Calculated properties

RPBE//r2SCAN+rVV10 gives the reaction Cl* + H* → HCl(g) (recombinative desorption) at two top atoms that face each other across a trough (Si-Cl and Si-H) on otherwise hydrogen-terminated Si(110) surface (1.25 nm² surface cell) (remark: r2SCAN+rVV10 missed its lab check on barriers) an activation energy of 2.71 eV, a reverse barrier from the adsorbed products of 0.10 eV and an E_a,overall incl. desorption (largest energy increase from any state to a later one) of 2.71 eV. r2SCAN+rVV10 gives the etch step (*O)SiF3 + HF(g) + NH3(g) → *OH + NH3(g) + SiF4(g) (HF breaking the last Si-O back bond, with NH3 as the proton's relay; once the site has reacted with 2 HF) on α-quartz SiO2(10-10) with 7.6 vicinal silanols per 100 Å² (1.31 nm² surface cell) (remark: this method missed its lab check on barriers; a higher saddle may lie on the way; a proton is already shared or passed in the adsorbed state) an activation energy E_a with respect to the adsorbed reactant state of 1.38 eV. HSE06-D3(BJ)//r2SCAN+rVV10 predicts that the reaction Ge-H* + TiCl4 → Ge-Cl* + TiHCl3 (ligand's swap with surface hydrogen) on Ge(100) (2×1) surface with two H per dimer, one on each dimer atom (1.28 nm² surface cell) (remark: not checked against measurements) has an energy barrier measured from the adsorbed state of 1.07 eV, an energy of the transition state above the separated reactants of 0.43 eV, a reverse barrier from the adsorbed products of 0.11 eV and an E_a,overall incl. desorption (largest energy increase from any state to a later one) of 1.64 eV.